Crystal  Space group  Functional  Result  experiment
TiV5C6  C2/m  r2SCAN  volumetric mass density 5.71 g/cm³; energy relative to the most stable decomposition products 60 meV atom⁻¹; cohesive energy of the solid 6.75 eV atom⁻¹; DOS at E_F 0.51 per eV per atom  -
Sc2WAl3  Cmcm  r2SCAN  volumetric mass density 5.44 g/cm³; energy relative to the most stable decomposition products 26 meV atom⁻¹; cohesive energy of the solid 4.87 eV atom⁻¹; DOS at E_F 0.48 per eV per atom  -
RhPt  R-3m  r2SCAN  volumetric mass density 17.05 g/cm³; energy relative to the most stable decomposition products 26 meV atom⁻¹; cohesive energy of the solid 5.56 eV atom⁻¹; DOS at E_F 1.64 per eV per atom  -
spinel cobalt(II,III) sulfide  -  r2SCAN  volumetric mass density 4.81 g/cm³; energy relative to the most stable decomposition products -43 meV atom⁻¹; cohesive energy of the solid 4.25 eV atom⁻¹  density 4.83 g/cm³ (linnaeite)
HfLu2N3  No. 164  r2SCAN  volumetric mass density 12.56 g/cm³; energy relative to the most stable decomposition products 4 meV atom⁻¹; cohesive energy of the solid 6.95 eV atom⁻¹; DOS at E_F 0.16 per eV per atom  -
MoV  No. 221  PBEsol  volumetric mass density 8.71 g/cm³; energy relative to the most stable decomposition products -1 meV atom⁻¹; DOS at E_F 0.61 per eV per atom  -
TaCoCa2O6  No. 14  r2SCAN  volumetric mass density 6.28 g/cm³; energy relative to the most stable decomposition products 20 meV atom⁻¹; cohesive energy of the solid 6.19 eV atom⁻¹  -
TiNiRh2  Cmcm  r2SCAN  volumetric mass density 9.78 g/cm³; cohesive energy of the solid 5.64 eV atom⁻¹; DOS at E_F 0.76 per eV per atom  -
CdZnTe2  I-42d  r2SCAN  volumetric mass density 5.64 g/cm³; energy relative to the most stable decomposition products 4 meV atom⁻¹; cohesive energy of the solid 2.33 eV atom⁻¹  -
Re5B6  No. 194  PBEsol  volumetric mass density 14.94 g/cm³; energy relative to the most stable decomposition products 29 meV atom⁻¹; DOS at E_F 0.22 per eV per atom  -
Bi3SbTe6  No. 11  r²SCAN+rVV10  volumetric mass density 7.07 g/cm³; energy relative to the most stable decomposition products 43 meV atom⁻¹; cohesive energy of the solid 2.74 eV atom⁻¹  -
PbSiC2  No. 156  PBEsol  volumetric mass density 7.72 g/cm³; energy relative to the most stable decomposition products 983 meV atom⁻¹  -
Zn5In4Ga4S17  I-4  r²SCAN+rVV10  volumetric mass density 4.06 g/cm³; energy relative to the most stable decomposition products 46 meV atom⁻¹; cohesive energy of the solid 3.61 eV atom⁻¹  -
Ag2Li4Na3As3  No. 9  r²SCAN+rVV10  volumetric mass density 4.41 g/cm³; energy relative to the most stable decomposition products 79 meV atom⁻¹; cohesive energy of the solid 2.63 eV atom⁻¹  -
MnFe2Ge  No. 11  r2SCAN  volumetric mass density 7.75 g/cm³; energy relative to the most stable decomposition products 47 meV atom⁻¹; cohesive energy of the solid 4.18 eV atom⁻¹; DOS at E_F 0.51 per eV per atom  -
Ta3Ge2C2  P63/mmc  r2SCAN  volumetric mass density 11.97 g/cm³; cohesive energy of the solid 7.10 eV atom⁻¹; DOS at E_F 0.374 per eV per atom  -
NbLaC2  No. 62  r2SCAN  volumetric mass density 6.73 g/cm³; energy relative to the most stable decomposition products 99 meV atom⁻¹; cohesive energy of the solid 6.77 eV atom⁻¹; DOS at E_F 0.17 per eV per atom  -
Co35NbY12B24  No. 65  r2SCAN  volumetric mass density 7.35 g/cm³; cohesive energy of the solid 5.52 eV atom⁻¹; DOS at E_F 0.343 per eV per atom  -
Mg5Hg3  P63/mcm  r2SCAN  volumetric mass density 6.97 g/cm³; energy relative to the most stable decomposition products -3 meV atom⁻¹; cohesive energy of the solid 1.47 eV atom⁻¹; DOS at E_F 0.26 per eV per atom  -
sodium bismuth disulfide (NaBiS2)  No. 15  r²SCAN+rVV10  volumetric mass density 5.27 g/cm³; energy relative to the most stable decomposition products 21 meV atom⁻¹; cohesive energy of the solid 3.32 eV atom⁻¹  -
gamma-Si3N4  Fd-3m  r2SCAN  volumetric mass density 4.03 g/cm³; energy relative to the most stable decomposition products 161 meV atom⁻¹; cohesive energy of the solid 5.86 eV atom⁻¹  density 3.93 g/cm³ (cubic spinel, approximate, high-pressure phase metastable at ambient pressure); Si3N4 (hexagonal): cohesive energy 5.93 eV per atom (atomization energy from thermochemical data at 298 K)
In8Cd15Cu8BPS31  No. 1  r²SCANh  volumetric mass density 4.75 g/cm³; energy relative to the most stable decomposition products 43 meV atom⁻¹  -
AgCr2As2S4  P3m1  r2SCAN  volumetric mass density 4.75 g/cm³; energy relative to the most stable decomposition products 47 meV atom⁻¹; cohesive energy of the solid 3.64 eV atom⁻¹; DOS at E_F 0.30 per eV per atom  -
Ta4Ir4Sr4Ba3KO24  No. 215  r2SCAN  volumetric mass density 8.62 g/cm³; energy relative to the most stable decomposition products 19 meV atom⁻¹; cohesive energy of the solid 6.17 eV atom⁻¹; DOS at E_F 0.33 per eV per atom  -
bismuth tetratitanate (Bi2Ti4O11)  No. 15  r2SCAN  volumetric mass density 6.24 g/cm³; energy relative to the most stable decomposition products -5 meV atom⁻¹; cohesive energy of the solid 5.94 eV atom⁻¹  density 6.1 g/cm³ (single crystal, pycnometric)
SnInS2Cl  No. 62  r²SCAN+rVV10  volumetric mass density 4.40 g/cm³; energy relative to the most stable decomposition products 35 meV atom⁻¹; cohesive energy of the solid 3.54 eV atom⁻¹  -
TlVO3  P21/c  r2SCAN  volumetric mass density 6.04 g/cm³; cohesive energy of the solid 5.16 eV atom⁻¹  TlVO3 (Pbcm): density 6.09 g/cm³ (290 K)
Hg2(S3)(SO4)  P-1  r²SCAN+rVV10  volumetric mass density 5.49 g/cm³; energy relative to the most stable decomposition products 63 meV atom⁻¹; cohesive energy of the solid 3.23 eV atom⁻¹  -
Os3Nd2CaSi9  No. 42  r2SCAN  volumetric mass density 7.17 g/cm³; energy relative to the most stable decomposition products 47 meV atom⁻¹; DOS at E_F 0.37 per eV per atom  -
Al3BC3  No. 165  r2SCAN  volumetric mass density 2.67 g/cm³; energy relative to the most stable decomposition products -34 meV atom⁻¹; cohesive energy of the solid 5.91 eV atom⁻¹  Al3BC3 (phase not stated): density 2.58 g/cm³ (ceramic)
Ni4Dy2H  No. 44  r2SCAN  volumetric mass density 10.01 g/cm³; DOS at E_F 0.468 per eV per atom  -
Cd2Ir5SiB2  No. 127  r2SCAN  volumetric mass density 15.56 g/cm³; energy relative to the most stable decomposition products 47 meV atom⁻¹; cohesive energy of the solid 5.76 eV atom⁻¹; DOS at E_F 0.12 per eV per atom  -